DFT results

Formula; Case; Theory; Remark; Result
reaction Ti(N(CH3)2)(NH2)(Cp)* → Ti(HN(CH3)2)Cp(NH)* on N/Ti-terminated TiN(100); -; rev-vdW-DF2; "this method missed its lab check; further bonds break past the saddle"; transition-state energy relative to the adsorbed reactant 1.76 eV
cleavage reaction N2H4(a) → 2 NH2(a) on the NH-covered Rh(111) facet (7.9 NH per square nanometre); 1.01 nm² cell; optB88-vdW//rev-vdW-DF2; "the same calculation in rev-vdW-DF2 missed its lab check on clean surfaces' barriers; the layer rearranges into a higher form than its reference, and a lower one may exist; the barrier may be too high, as the path starts above the reactants' lowest state"; "transition-state energy relative to the adsorbed reactant 0.81 eV; transition-state energy relative to the separately adsorbed products 1.04 eV"
SiBrCl(ads) → SiBr(ads) + Cl(ads) on Si-terminated tetragonal WSi2(112); -; r²SCAN+rVV10//rev-vdW-DF2; the same calculation in rev-vdW-DF2 missed its lab check; transition-state energy relative to the adsorbed reactant 0.35 eV
Al(CH3)Cl* → Al(CH3)* + Cl* on Cu(111); -; r²SCAN+rVV10//rev-vdW-DF2; "the same calculation in rev-vdW-DF2 missed its lab check; the saddle has no imaginary mode on a rigid slab"; transition-state energy relative to the adsorbed reactant 0.20 eV
the reaction cyclo[C(CH2CH3)CH2CH2CHCH]* → EtCpH* + H* on Si-terminated IrSi(011) (axes b < a < c); EtCpH: 1-ethylcyclopentadiene; RPBE//rev-vdW-DF2; -; transition-state energy relative to the adsorbed reactant 1.28 eV
reaction RuCp2* → Ru(cyclo[CCHCHCHCH])(Cp)* + H* on Ru(0001) precovered with 10.1 H per nm²; 1.59 nm² cell; r²SCAN+rVV10//rev-vdW-DF2; "the same calculation in rev-vdW-DF2 missed its lab check on clean surfaces' barriers; the search may have missed a lower arrangement of the layer"; "transition-state energy relative to the adsorbed reactant 0.13 eV; TS energy shift, covered minus clean surface, gas-referenced 0.12 eV"
SiH* → H* + Si* on Si-terminated PtSi(011) (b < a < c setting); -; optB88-vdW//rev-vdW-DF2; the same calculation in rev-vdW-DF2 missed its lab check; transition-state energy relative to the adsorbed reactant 0.46 eV
the reaction CHCHO* → HCO* + CH* on W(110); -; rev-vdW-DF2; this method missed its lab check; transition-state energy relative to the adsorbed reactant 0.62 eV
surface reaction Al(N(CH3)2)Br(ads) → Al(N(CH3)2)(ads) + Br(ads) on Al3Ta(110) with Al termination; -; RPBE//rev-vdW-DF2; the top lies below the separated reactants or products; transition-state energy relative to the adsorbed reactant 0.64 eV
reaction IrF* → Ir* + F* on Ir(211) precovered with 5.5 F per nm²; 1.09 nm² cell; optB88-vdW//rev-vdW-DF2; "the same calculation in rev-vdW-DF2 missed its lab check on clean surfaces' barriers; the barrier may be too high, as the path starts above the reactants' lowest state"; "transition-state energy relative to the adsorbed reactant 1.54 eV; TS energy shift, covered minus clean surface, gas-referenced 1.51 eV"
SiH2Cl2* → SiH2Cl* + Cl* on Si-terminated C54-TiSi2(111) with 8.8 Br/nm² preadsorbed; 1.36 nm² cell; rev-vdW-DF2; "this method missed its lab check on clean surfaces' barriers; the surface itself rearranges; the layer rearranges into a lower form than its reference; the layer has a lower arrangement that the search missed; counts from the reactant's rearranged layer; the top may be too high, as its layer is in a higher form than the reactant's; the search may have missed a lower arrangement of the layer; may include a further rebuilding of the surface; the layer is metastable; only an estimate, as no saddle converged"; transition-state energy relative to the adsorbed reactant 2.85 eV
dissociation of adsorbed AlF2I into adsorbed AlFI and F on the Al/Ni-terminated NiAl(110) surface; -; RPBE//rev-vdW-DF2; a bond is so stretched that an adsorbate may be little more than its pieces; transition-state energy relative to the adsorbed reactant 0.57 eV
the reaction CH3N(CH2)NH2* → CH3N(CH)NH2* + H* on Ni(111); -; r²SCAN+rVV10//rev-vdW-DF2; the same calculation in rev-vdW-DF2 missed its lab check; transition-state energy relative to the adsorbed reactant 0.65 eV
reaction Rh(C2H4)* → Rh* + C2H4* on Si-terminated MnP-type RhSi(011) (axes b < a < c); -; rev-vdW-DF2; this method missed its lab check; transition-state energy relative to the adsorbed reactant 1.26 eV
surface reaction Al(CH3CH(CH2)CH3)Br(ads) → AlBr(ads) + CH3CH(CH2)CH3(ads) on Al-terminated γ-TiAl(110); -; r²SCAN+rVV10//rev-vdW-DF2; "the same calculation in rev-vdW-DF2 missed its lab check; the slab's lower magnetic state isn't used"; transition-state energy relative to the adsorbed reactant 0.42 eV
reaction Al(Me-amd)(CH3)2* → Al(CH3)2* + Me-amd* on Al-terminated θ-CuAl2(001); Me-amd: N,N'-dimethylacetamidinate; optB88-vdW//rev-vdW-DF2; the same calculation in rev-vdW-DF2 missed its lab check; "transition-state energy relative to the adsorbed reactant 0.57 eV; energy of the activated complex relative to the reactant in the gas phase -1.35 eV"
reaction NiCp(NO)* → Ni(NO)* + (Cp)* on Ni/Si-terminated NiSi(111); -; RPBE//rev-vdW-DF2; DFT didn't follow the whole path; "transition-state energy relative to the adsorbed reactant 1.53 eV; energy of the activated complex relative to the reactant in the gas phase 0.20 eV"
Mo(C2H5)F2* → Mo(C2H5)F* + F* on Mo(110); -; optB88-vdW//rev-vdW-DF2; "the same calculation in rev-vdW-DF2 missed its lab check; the saddle has no imaginary mode on a rigid slab"; transition-state energy relative to the adsorbed reactant 0.44 eV
N loss from HCN* to give CH* and N* on the Si-terminated (10-11) facet of hexagonal-phase MoSi2; -; r²SCAN+rVV10//rev-vdW-DF2; "the same calculation in rev-vdW-DF2 missed its lab check; a much lower path may exist"; "transition-state energy relative to the adsorbed reactant 1.91 eV; energy of the activated complex relative to the reactant in the gas phase -0.37 eV"
surface reaction MoONCl(ads) → MoOCl(ads) + N(ads) on the Mo/N termination of β-Mo2N(001); -; optB88-vdW//rev-vdW-DF2; the same calculation in rev-vdW-DF2 missed its lab check; transition-state energy relative to the adsorbed reactant 1.18 eV
CH3O* → HCHO* + H* on the Si-terminated CoSi2(111) surface; -; RPBE//rev-vdW-DF2; -; transition-state energy relative to the adsorbed reactant 1.26 eV
dissociation of adsorbed CH3NCH2 into adsorbed CH2NCH2 and H on the Hf/N-terminated HfN(100) surface; -; optB88-vdW//rev-vdW-DF2; "the same calculation in rev-vdW-DF2 missed its lab check; the program warned about an electronic state"; "transition-state energy relative to the adsorbed reactant 0.54 eV; energy of the activated complex relative to the reactant in the gas phase -1.61 eV"
the reaction SiBr2N(CH3)2* → SiBrN(CH3)2* + Br* on Si-terminated TaSi2(10-12); -; RPBE//rev-vdW-DF2; -; transition-state energy relative to the adsorbed reactant 0.33 eV
dissociation of adsorbed AlClI3 into adsorbed AlI3 and Cl on the Al/Co-terminated CoAl(110) surface; -; rev-vdW-DF2; "this method missed its lab check; a lower path, on which other bonds change too, may exist; the saddle is mainly another motion than the bond's breaking"; transition-state energy relative to the adsorbed reactant 0.61 eV